Computed values

When C$_{6}$H$_{4}$N$_{2}$Se (P2$_{1}$/c, monoclinic) (at 6 GPa) is calculated with r2SCAN+D3(BJ), the calculated smallest valence-to-conduction band gap at the same k-point is 3.013 eV.